First-principles data

| formula | functional | remark | result |
|---|---|---|---|
| melt-quenched amorphous Al₂O₃-HfO₂-TiO₂ (38.9 mol% Al₂O₃ and 13.9 mol% TiO₂, balance HfO₂) | r2SCAN+rVV10 | a learned potential made the glass | average Born effective charge of Al 2.97 e; average Born effective charge of Hf 4.76 e; average Born effective charge of O -2.17 e; average Born effective charge of Ti 4.52 e |
| amorphous Sn34Al32In20Ga14 oxide | r2SCAN+rVV10 | a learned potential made the glass; this method failed its lab check; its conductivities tend to be low | κ_AF at 100 K 0.420 W m-1 K-1; κ_AF at 150 K 0.581 W m-1 K-1; κ_AF at 200 K 0.698 W m-1 K-1; κ_AF at 250 K 0.783 W m-1 K-1; κ_AF at 400 K 0.920 W m-1 K-1; κ_AF at 500 K 0.963 W m-1 K-1 |
| amorphous Cu71W15B14 | DFT (r2SCAN) | a learned potential made the glass | mass per unit volume 10.540 g/cm³; average coordination number 11.88; mean bond distance 2.525 Å; formation energy 0.192 eV atom⁻¹ |
| melt-quenched amorphous Hf₀.₇₅Ti₀.₂₅O₂ | r2SCAN+rVV10 | a learned potential made the glass | k_min(300 K) in the Cahill-Pohl model 0.96 W m-1 K-1; high-temperature minimum thermal conductivity (Cahill model) 1.1 W m-1 K-1; speed of sound (longitudinal) 4.96 km s⁻¹; shear-wave velocity V_S 2.59 km s⁻¹ |